Simulation summary

| crystal | space group | case | functional | result | observed |
|---|---|---|---|---|---|
| CsNa5Bi2 | P3m1 | - | GGA-PBEsol | lattice parameter a 5.450 angstrom; length of lattice vector c 11.30 angstrom; density ρ 3.805 g/cm^3; mean nearest-neighbor separation 3.249 angstrom; mean bond length at the Na site for 6-fold coordination 3.357 angstrom | - |
| intermetallic Ti5WZn2 | I4/mmm | Zr on the Ti site (next to 8 Ti, 2 W and 4 Zn), sublattice concentration 1/20 | r²SCAN | lattice parameter a 4.518 angstrom; length of lattice vector c 12.66 angstrom; mean dopant-site bond length (CN = 14) 2.998 angstrom; per-atom volume change ΔV/V0 1.169 % | - |
| FPuS | P4/nmm | - | GGA-PBEsol | lattice parameter a 4.366 angstrom; length of lattice vector c 6.027 angstrom; density ρ 8.531 g/cm^3; mean nearest-neighbor separation 2.642 angstrom; mean bond length at the S site for 4-fold coordination 2.684 angstrom | - |
| chalcopyrite CuAlSe2 | I-42d | Hg substituting for Al, 1 in 8 | r²SCAN | lattice parameter a 5.601 angstrom; length of lattice vector c 11.21 angstrom; mean dopant-site bond length (CN = 4) 2.624 angstrom; per-atom volume change ΔV/V0 1.697 % | - |
| intermetallic WCr4Ga | F-43m | - | r²SCAN | lattice parameter a 6.715 angstrom | - |
| Fr2RuF6 | P-3m1 | - | r²SCAN | lattice parameter a 6.353 angstrom; length of lattice vector c 5.090 angstrom | - |
| BiSbSeTe2 | - | Ge on the Sb site in a sheet, sublattice concentration 1/7 | r²SCAN | lattice parameter a 4.245 angstrom; height difference Δz between the highest and lowest atoms 7.169 angstrom; mean dopant-site bond length (CN = 6) 2.952 angstrom; relative change in area per atom -1.047 % | - |
| lithium thallium bismuth chloride Li2TlBiCl6 | R-3 | - | HSE06 | lattice parameter a 6.668 angstrom; length of lattice vector c 23.25 angstrom | - |
| Fe3Al (triiron aluminide) | Fm-3m | Ru on the Al site, sublattice concentration 1/8 | GGA-PBEsol | lattice parameter a 5.665 angstrom; mean dopant-site bond length (CN = 8) 2.439 angstrom; per-atom volume change ΔV/V0 0.254 % | - |
| barium strontium sulfide BaSr3S4 | Cmmm | Cl on the S site (next to 2 Ba and 4 Sr), sublattice concentration 1/16 | r²SCAN | lattice parameter a 8.680 angstrom; lattice constant b 12.28 angstrom; length of lattice vector c 4.332 angstrom; mean dopant-site bond length (CN = 6) 3.164 angstrom; per-atom volume change ΔV/V0 -0.410 % | - |
| MgScRh4 | F-43m | - | r²SCAN | lattice parameter a 7.273 angstrom | - |
| HgSe2TeZn2 | P3m1 | - | r²SCAN | lattice parameter a 4.229 angstrom; length of lattice vector c 10.37 angstrom | - |
| intermetallic ZrPt12In3 | P4/mmm | Cd on the In site (site 2 of 2), sublattice concentration 1/6 | r²SCAN | lattice parameter a 4.018 angstrom; length of lattice vector c 16.02 angstrom; mean dopant-site bond length (CN = 12) 2.847 angstrom; per-atom volume change ΔV/V0 -0.122 % | - |
| Ba3MgFe2O9 | P-3m1 | Mn substituting for Fe, 1 in 6 | r²SCAN | lattice parameter a 5.588 angstrom; length of lattice vector c 6.869 angstrom; mean dopant-site bond length (CN = 6) 1.965 angstrom; per-atom volume change ΔV/V0 0.690 % | - |
| lithium manganese bromide Li2MnBr5 | Cm | Sn on the Mn site, sublattice concentration 1/4 | r²SCAN | lattice parameter a 10.53 angstrom; lattice constant b 8.535 angstrom; length of lattice vector c 6.181 angstrom; mean dopant-site bond length (CN = 5) 2.566 angstrom; per-atom volume change ΔV/V0 2.816 % | - |
| intermetallic Sr2MgZn | - | slab model of the (110) surface, ~8 Å thick | GGA-PBEsol | lattice parameter a 5.626 angstrom; lattice constant b 7.957 angstrom; mean nearest-neighbor separation 3.341 angstrom; height difference Δz between the highest and lowest atoms 5.847 angstrom | - |
| SnMoSe4 | Cm | - | r2SCAN+rVV10 | lattice parameter a 12.31 angstrom; lattice constant b 3.513 angstrom; length of lattice vector c 6.564 angstrom | - |
| titanium indium nitride Ti3InN | Cmmm | B on the N site, sublattice concentration 1/6 | r²SCAN | lattice parameter a 8.492 angstrom; lattice constant b 11.74 angstrom; length of lattice vector c 3.105 angstrom; mean dopant-site bond length (CN = 6) 2.150 angstrom; per-atom volume change ΔV/V0 1.360 % | - |
| CuAu-type copper indium disulfide | - | W on the In site, sublattice concentration 1/8 | r²SCAN | lattice parameter a 3.934 angstrom; length of lattice vector c 5.423 angstrom; mean dopant-site bond length (CN = 4) 2.312 angstrom; per-atom volume change ΔV/V0 -1.122 % | - |
| yttrium tantalum nitride YTaN2 | R-3m | S on the N site, sublattice concentration 1/14 | r²SCAN | lattice parameter a 3.278 angstrom; length of lattice vector c 16.27 angstrom; mean dopant-site bond length (CN = 6) 2.534 angstrom; per-atom volume change ΔV/V0 3.795 % | - |
| intermetallic SnAg | P63/mmc | - | r²SCAN | lattice parameter a 4.368 angstrom; length of lattice vector c 5.599 angstrom; density ρ 8.133 g/cm^3; mean nearest-neighbor separation 2.842 angstrom; mean bond length at the Ag site for 8-fold coordination 2.863 angstrom | - |
| As2CuSe | P3m1 | - | r2SCAN+D3(BJ) | lattice parameter a 3.724 angstrom; length of lattice vector c 6.928 angstrom; density ρ 5.834 g/cm^3; mean nearest-neighbor separation 2.377 angstrom; average layer spacing d_avg 6.928 angstrom | - |
| Ge3N4O3Y2 | - | slab model of the (100) surface, thickness ≈ 8 Å, indices referred to the ordered cell | GGA-PBEsol | lattice parameter a 5.053 angstrom; lattice constant b 7.824 angstrom; mean nearest-neighbor separation 1.833 angstrom; height difference Δz between the highest and lowest atoms 6.686 angstrom | - |
| cadmium silicon diphosphide chalcopyrite | - | Ge on the Si site, sublattice concentration 1/8 | r²SCAN | lattice parameter a 5.706 angstrom; length of lattice vector c 10.51 angstrom; mean dopant-site bond length (CN = 4) 2.328 angstrom; per-atom volume change ΔV/V0 0.699 % | - |
| Zn2GaNO2 | Cmc21 | - | HSE06 | lattice parameter a 9.638 angstrom; lattice constant b 5.608 angstrom; length of lattice vector c 5.235 angstrom; density ρ 5.785 g/cm^3; mean nearest-neighbor separation 1.921 angstrom; smallest interatomic separation 1.890 angstrom | - |
| tetragonal yttrium disilicide | - | - | r²SCAN | lattice parameter a 3.995 angstrom; length of lattice vector c 14.40 angstrom | a = 4.04, c = 13.42 Å (alpha-ThSi2 type) |
| intermetallic La4Pt3Cu | Pmm2 | - | r²SCAN | lattice parameter a 3.984 angstrom; lattice constant b 4.496 angstrom; length of lattice vector c 11.31 angstrom | - |
| tantalum aluminum carbide Ta4AlC3 | P63/mmc | O on the C site (site 2 of 2), O doping level: 4.17% | r²SCAN | lattice parameter a 3.119 angstrom; length of lattice vector c 24.24 angstrom; mean dopant-site bond length (CN = 6) 2.310 angstrom; per-atom volume change ΔV/V0 -0.107 % | - |
| TaMo3 | P-1 | Nb substituting for Mo (site 3 of 4), 1 in 24 | r²SCAN | lattice parameter a 3.191 angstrom; lattice constant b 4.502 angstrom; length of lattice vector c 9.433 angstrom; mean dopant-site bond length (CN = 8) 2.774 angstrom; per-atom volume change ΔV/V0 0.410 % | - |
| As3In4N | P21 | - | r²SCAN | lattice parameter a 7.135 angstrom; lattice constant b 7.128 angstrom; length of lattice vector c 7.147 angstrom | - |
| Na2CdGe2S6 | Cc | Mg substituting for Cd, 1 in 4 | r²SCAN | lattice parameter a 7.336 angstrom; lattice constant b 12.65 angstrom; length of lattice vector c 11.64 angstrom; mean dopant-site bond length (CN = 4) 2.453 angstrom; per-atom volume change ΔV/V0 -0.489 % | - |
| intermetallic AuCu5Zn2 | Pbam | Pt on the Au site, sublattice concentration 1/4 | r²SCAN | lattice parameter a 5.274 angstrom; lattice constant b 10.48 angstrom; length of lattice vector c 3.666 angstrom; mean dopant-site bond length (CN = 12) 2.632 angstrom; per-atom volume change ΔV/V0 -0.583 % | - |